{"compound": "Ca4RuN4", "space_group": "P-1", "method": "r2SCAN meta-GGA", "remark": "without LO-TO splitting", "ω_max(Γ) [1/cm]": 750}
{"compound": "LiBSe2", "space_group": "I-42d", "method": "r2SCAN+D3(BJ)-ATM", "remark": "without LO-TO splitting", "ω_max(Γ) [1/cm]": 613}